PBEsol run on trigonal ordered BiIn0.5Ga0.5CO (space group P3m1) (remark: without LO-TO splitting) finished: highest-frequency Γ mode without LO–TO splitting = 576 cm-1
LDA run on InAlCl6 (space group C2) finished: calculated Eg = 3.66 eV
SG4 run on Nb2CoCu (space group I4/mmm), +3% uniaxial strain along [110], other dimensions held finished: calculated Eg = 0.00 eV
M06-SX run on orthorhombic ordered BaS0.25Se0.75 (space group Cmmm) (remark: doubtful) finished: effective mass of electrons = 0.39 m_e
r²SCAN run on orthorhombic lanthanum scandium sulfide LaSc3S6 (space group Imm2) finished: hole effective mass (harmonic mean over directions) = 0.626 m_e
r²SCAN+SOC run on monoclinic ReSn2S3Se3 (space group Cm) (remark: doubtful: it includes the strain energy of another functional's geometry) finished: formation energy = -0.16 eV atom⁻¹
r²SCAN run on cubic Mg-Ti-Ir-Ga compound MgTiIrGa (space group F-43m) finished: hole effective mass (harmonic mean over directions) = 0.678 m_e
PBEsol run on orthorhombic PdGeS (space group Pca21), biaxially strained by +1.5% in the (010) plane (remark: doubtful: the gap is so narrow that the bands may be crossed or inverted) finished: calculated direct gap Eg,dir = 0.531 eV
PET-OMat-S (machine-learned potential) run on monoclinic Ni-Ag-Cu compound Ni3Ag2Cu2 (space group C2/m) finished: isotropic shear modulus μ (Hill approximation) = 46.77 GPa, polycrystalline Young's modulus (Hill) = 126.7 GPa, Poisson's ratio (Voigt–Reuss–Hill average) = 0.354, aggregate compressional wave velocity VP = 4.672 km/s, polycrystalline transverse sound velocity = 2.219 km/s, θD^el = 316.4 K
AM05 run on rhombohedral Nb-V-Fe compound Nb2V3Fe (space group R-3m) finished: DOS within ~0.2 eV of EF = 0.969 states/eV per atom
PBEsol run on cubic lutetium osmium oxide Lu2Os2O7 (space group Fd-3m) finished: magnetization M = 0.07 Bohr magnetons per atom
r²SCAN run on trigonal Ag-Ni-In compound AgNiIn2 (space group P3m1), external pressure of 4 GPa finished: calculated Eg = 0.00 eV
PET-OMat-S (machine-learned potential) run on KNaLiNiO2 (space group I-4m2) finished: volume per atom = 15.4 Å3/atom
HSE06+D3 run on triclinic C7H7IN2S (space group P-1), external pressure of 2 GPa finished: calculated direct gap Eg,dir = 4.046 eV
PET-OMat-S (machine-learned potential) run on rhombohedral silver chloride AgCl3 (space group R-3m) finished: K0 = 24 GPa
AM05 run on CaMgPb2P4 (space group Aem2) (remark: doubtful: it includes the strain energy of another functional's geometry) finished: relative energy E_rel (reference: I-4 ordering) = 19.12 meV per atom
PET-MAD-S 1.6+D3(BJ) (machine-learned potential) run on rhombohedral Sb2S2Se (space group R-3m) finished: minimum optical phonon frequency ω_min at the Γ point (imaginary modes negative) = 56.87 cm-1
PBEsol run on rhombohedral MoZrCN (space group R3m), external pressure of 6 GPa finished: volume per atom = 10.9 Å3/atom
r²SCAN+D3(BJ) run on monoclinic ordered Sn0.75Ge0.25SSe (space group P2/m) finished: lattice parameter along the a axis = 6.115 angstrom, unit-cell parameter b = 3.685 angstrom, cell length c = 12.74 angstrom, mass per unit volume = 5.049 g cm⁻³, avg. NN distance rNN = 2.562 angstrom, conventional-cell β = 90.72 °
MS-PBEl run on rhombohedral niobium tantalum carbide Nb3TaC3 (space group R3m) (remark: doubtful: it includes the strain energy of another functional's geometry) finished: formation energy = -0.57 eV atom⁻¹
r²SCAN+rVV10 run on trigonal SrH2S2 (space group P-3m1) finished: K0 = 18 GPa
SCAN+rVV10 run on monoclinic C3H8ClNO4 (space group P21/c), external pressure of 3 GPa finished: calculated direct gap Eg,dir = 7.012 eV
PBEsol run on tetragonal Lu-Ru-Pt compound Lu3Ru2Pt (space group P4/mmm) finished: formation energy = -0.68 eV atom⁻¹
PBEsol run on Sc3B2N5 (space group I-4m2) (remark: doubtful) finished: hole effective mass (harmonic mean over directions) = 1.520 m_e